{"formula": "trivanadium silicide", "sg": "No. 221", "xc": "r2SCAN meta-GGA", "ρ [g/cm³]": 5.779, "mean nearest-neighbor separation [angstrom]": 2.639, "a-axis length [angstrom]": 3.732, "average distance from the V site to its 12 nearest neighbors [angstrom]": 2.639, "lab value": "V3Si (A15, Pm-3n): density = 5.67 g/cm³ (fast-neutron irradiated, hydrostatic weighing)"}
{"formula": "Be2Li3NaTe4", "sg": "No. 8", "xc": "HSE06 hybrid DFT", "ρ [g/cm³]": 4.132, "mean nearest-neighbor separation [angstrom]": 2.646, "a-axis length [angstrom]": 13.24, "cell parameter along the b axis [angstrom]": 6.120, "length of lattice vector c [angstrom]": 6.464, "β angle of the conventional unit cell [°]": 118.6}
{"formula": "Sc4LaP4As", "sg": "No. 44", "xc": "r2SCAN meta-GGA", "ρ [g/cm³]": 4.085, "mean nearest-neighbor separation [angstrom]": 2.696, "a-axis length [angstrom]": 3.880, "cell parameter along the b axis [angstrom]": 5.569, "length of lattice vector c [angstrom]": 19.47, "La–neighbour distance averaged over the 6 closest atoms [angstrom]": 2.867}
{"formula": "CoAuSr2Si2", "sg": "No. 115", "xc": "r2SCAN meta-GGA", "remark": "not the ground state", "ρ [g/cm³]": 5.698, "mean nearest-neighbor separation [angstrom]": 2.720, "a-axis length [angstrom]": 4.201, "length of lattice vector c [angstrom]": 8.047, "average distance from the Au site to its 4 nearest neighbors [angstrom]": 2.478}
{"formula": "MgCd2Te3", "sg": "Pm", "xc": "HSE06 hybrid DFT", "ρ [g/cm³]": 5.023, "mean nearest-neighbor separation [angstrom]": 2.817, "a-axis length [angstrom]": 7.991, "cell parameter along the b axis [angstrom]": 4.621, "length of lattice vector c [angstrom]": 11.63, "β angle of the conventional unit cell [°]": 103.3}
{"formula": "AuInSTe", "sg": "Cc", "xc": "HSE06 hybrid DFT", "ρ [g/cm³]": 6.385, "mean nearest-neighbor separation [angstrom]": 2.429, "a-axis length [angstrom]": 9.270, "cell parameter along the b axis [angstrom]": 9.626, "length of lattice vector c [angstrom]": 6.976, "β angle of the conventional unit cell [°]": 128.0}
{"formula": "Hf4Ta2Nb2SiGe3", "sg": "C2", "xc": "r2SCAN meta-GGA", "ρ [g/cm³]": 11.52, "mean nearest-neighbor separation [angstrom]": 2.741, "a-axis length [angstrom]": 5.433, "cell parameter along the b axis [angstrom]": 14.73, "length of lattice vector c [angstrom]": 5.433, "β angle of the conventional unit cell [°]": 91.02}
{"formula": "Hg2LiNaI6", "sg": "No. 8", "xc": "r2SCAN meta-GGA", "ρ [g/cm³]": 5.146, "mean nearest-neighbor separation [angstrom]": 2.854, "a-axis length [angstrom]": 19.39, "cell parameter along the b axis [angstrom]": 4.564, "length of lattice vector c [angstrom]": 8.898, "β angle of the conventional unit cell [°]": 102.2}
{"formula": "RhMn2B2", "sg": "No. 65", "xc": "r2SCAN meta-GGA", "ρ [g/cm³]": 7.775, "mean nearest-neighbor separation [angstrom]": 2.057, "a-axis length [angstrom]": 2.976, "cell parameter along the b axis [angstrom]": 10.94, "length of lattice vector c [angstrom]": 3.075, "average distance from the Rh site to its 2 nearest neighbors [angstrom]": 2.253}
{"formula": "LiF2", "sg": "No. 2", "xc": "DFT (PBEsol)", "ρ [g/cm³]": 2.235, "mean nearest-neighbor separation [angstrom]": 1.737, "a-axis length [angstrom]": 3.209, "cell parameter along the b axis [angstrom]": 3.245, "length of lattice vector c [angstrom]": 7.392, "average F-site bond length (first coordination sphere) [angstrom]": 1.893}
{"formula": "Nb4Si3GeTe4", "sg": "I-42m", "xc": "r2SCAN+D3(BJ)", "ρ [g/cm³]": 6.849, "mean nearest-neighbor separation [angstrom]": 2.669, "a-axis length [angstrom]": 5.012, "length of lattice vector c [angstrom]": 20.05, "average distance from the Te site to its 4 nearest neighbors [angstrom]": 2.878}
{"formula": "ZnAuPdZr", "sg": "No. 216", "xc": "r2SCAN meta-GGA", "ρ [g/cm³]": 11.20, "mean nearest-neighbor separation [angstrom]": 2.808, "a-axis length [angstrom]": 6.486, "average distance from the Pd site to its 12 nearest neighbors [angstrom]": 2.953}
{"formula": "CdAu2SiSe3Te", "sg": "No. 8", "xc": "HSE06 hybrid DFT", "ρ [g/cm³]": 7.012, "mean nearest-neighbor separation [angstrom]": 2.434, "a-axis length [angstrom]": 8.581, "cell parameter along the b axis [angstrom]": 8.405, "length of lattice vector c [angstrom]": 7.232, "β angle of the conventional unit cell [°]": 125.3}
{"formula": "CuPt2Ir", "sg": "No. 47", "xc": "DFT (PBEsol)", "ρ [g/cm³]": 19.18, "mean nearest-neighbor separation [angstrom]": 2.676, "a-axis length [angstrom]": 2.716, "cell parameter along the b axis [angstrom]": 3.832, "length of lattice vector c [angstrom]": 5.371, "average distance from the Ir site to its 12 nearest neighbors [angstrom]": 2.707}
{"formula": "Nb2MgSi2", "sg": "No. 127", "xc": "DFT (PBEsol)", "ρ [g/cm³]": 5.601, "mean nearest-neighbor separation [angstrom]": 2.559, "a-axis length [angstrom]": 6.770, "length of lattice vector c [angstrom]": 3.445, "average distance from the Nb site to its 6 nearest neighbors [angstrom]": 2.635}
{"formula": "Pb5Si3", "sg": "No. 38", "xc": "r2SCAN meta-GGA", "ρ [g/cm³]": 7.188, "mean nearest-neighbor separation [angstrom]": 2.607, "a-axis length [angstrom]": 4.502, "cell parameter along the b axis [angstrom]": 8.047, "average distance from the Pb site to its 4 nearest neighbors [angstrom]": 2.961}